Simulation summary

Zn$_{3}$Se$_{2}$Te (space group Imm2) | MS2 (remark: doubtful: it includes the strain energy of another functional's geometry) | formation energy per atom: -0.56 eV/atom
ordered InP$_{0.25}$As$_{0.25}$Sb$_{0.5}$ (space group Pmm2), pressurized to 3 GPa | r2SCAN meta-GGA | cell volume per atom: 29.4 Å³/atom
ordered Zr$_{0.75}$Ti$_{0.25}$S$_{2}$ (space group R$\bar{3}$m), pressurized to 4 GPa | r²SCAN+rVV10 | cell volume per atom: 20.6 Å³/atom
Sn$_{3}$InO (space group Pm$\bar{3}$m), +2% isotropic strain within the (001) plane | SevenNet-l3i5 (machine-learned potential) | cell volume per atom: 23.6 Å³/atom